Computed values

## (210) surface of antipolar orthorhombic (Pbca) HfO2, long axis a, with water at a chemical potential of -1.5 eV from a free molecule's energy at 0 K, lowest termination found
r²SCAN+rVV10 results
remark: not checked against measurements
surface energy: 2.06 J/m²
water coverage: 0 H2O per nm²

## (100) surface of tetragonal (P42/nmc) ZrO2, indexed on the primitive cell, bare, lowest termination found
r²SCAN+rVV10 results
remark: not checked against measurements
surface energy: 1.65 J/m²